Calculated properties

the reaction CHCHCCHCHC* → CCHCHCCHC* + H* on Ru(10-11)
functional: r2SCAN+rVV10//rev-vdW-DF2
remark: the same calculation in rev-vdW-DF2 missed its lab check
activation barrier from the adsorbed reactant: 0.44 eV